DFT results

formula, space group, case, theory, energy per atom referenced to form 1 in space group P63mc [meV atom⁻¹]
21R-silicon carbide, No. 160, -, PBEsol, -0.10
4H-ZnS, P63mc, started as P63mc (form 2), r2SCAN, 0.85